Computed values

Crystal & Symmetry & System & Theory & Remark & Result \\
\hline
GaAl$_3$As$_3$Sb & Cm & (0 1 0) surface plane, film 8.1 angstroms in thickness & LDA & - & electron affinity (EA) 4.44 eV \\
NiAs-type SnCu & - & (10$\bar{1}$0) surface plane, film 14.3 angstroms in thickness & PBEsol & doubtful & density of states within about 0.2 eV of the Fermi energy 0.364 states/eV per atom \\
HfVSi$_4$ & Pm & - & PBE & - & computed electronic band gap 0.00 eV \\
WTiC$_2$ & R$\bar{3}$m & (11$\bar{2}$0) surface plane, film 6.1 angstroms in thickness & PBEsol & - & surface formation energy 3.37 J/m² \\